Computed values

α-cristobalite SiO<sub>2</sub>(101) surface with 4.9 single silanol groups per nm², band of the Si-O stretch of O bonded to Hf and Si (mixed with the Hf-O stretch of O bonded to Hf and Si; one mode per cell) at the reacting site after the step Hf-O-H* + ZrCl4 → Hf-O-ZrCl3* + HCl (earlier: HfCl4 binds at O-H and loses Cl as HCl, then H2O replaces the grafted group's Cl with OH, releasing HCl (three times)), in-plane cell area of 1.6 nm² by r2SCAN+rVV10 (remark: not checked against measurements; the product may have lower forms) => surface-normal component of the infrared intensity per cell 310 km/mol